| Crystal | Functional | Remark | Grain boundary energy [J/m²] |
|---|---|---|---|
| Σ87 (11 -7 2)[11-2] symmetric tilt grain boundary in bcc Ta | DFT (PBEsol) | the same calculation in r2SCAN missed its lab check; may depend on the cell's size | 1.555 |